Computed values

With r2SCAN+rVV10, we obtain for monoclinic Sc2AcTl3Te6 in C2/m a calculated least direct gap of 0.99 eV and a calculated band gap with spin-orbit coupling of 0.51 eV. Calculations on NaPu(PO4)2 in C2/m with HSE06 yield a calculated least direct gap of 2.03 eV. With HSE06, we obtain for monoclinic Ce2LaRb3Te6 in C2/m a calculated least direct gap of 2.64 eV. With HSE06, we obtain for monoclinic HgK2CsF6 in P21/c a calculated least direct gap of 1.66 eV and a calculated band gap with spin-orbit coupling of 1.69 eV. Calculations on monoclinic RbLiCu2(SO4)2(OH)·H2O in Cm with HSE06 yield a calculated least direct gap of 0.82 eV. Calculations on Fr2Ga2As2O in C2/m with r2SCAN+rVV10 yield a calculated least direct gap of 1.26 eV, a calculated band gap with spin-orbit coupling of 1.13 eV and a calculated least direct gap with spin-orbit coupling of 1.18 eV. With HSE06, we obtain for K6InTe4Cl in P63mc a calculated least direct gap of 2.90 eV, a calculated band gap with spin-orbit coupling of 2.70 eV and a calculated least direct gap with spin-orbit coupling of 2.70 eV. With HSE06, we obtain for Rb3Ce2BiTe6 in C2/m a calculated least direct gap of 2.94 eV. With r2SCAN+rVV10, we obtain for tetragonal GaHgAgBr4 in I-4 a calculated least direct gap of 2.39 eV and a calculated band gap with spin-orbit coupling of 1.87 eV. With r2SCAN+rVV10, we obtain for CsCdIBr2 in P21/m a calculated least direct gap of 3.38 eV and a calculated band gap with spin-orbit coupling of 3.13 eV. With r2SCAN+rVV10, we obtain for C19H11NO2RuS in P-1 a calculated least direct gap of 2.51 eV. Calculations on tetragonal GaTlLi2O4 in I-42m with r²SCAN yield a calculated least direct gap of 1.59 eV and a calculated band gap with spin-orbit coupling of 1.61 eV. With HSE06, we obtain for orthorhombic LiKBr2 in Cmcm a calculated least direct gap of 5.64 eV and a calculated band gap with spin-orbit coupling of 5.55 eV. Calculations on trigonal VMgCaF6 in P-31c with r2SCAN+U yield a calculated least direct gap of 2.89 eV. Calculations on monoclinic MnMgF5 in P21/c with r2SCAN+U yield a calculated least direct gap of 2.36 eV. Calculations on triclinic C26H20N6O12 in P-1 with HSE06 yield a calculated least direct gap of 3.18 eV and a calculated band gap with spin-orbit coupling of 3.18 eV.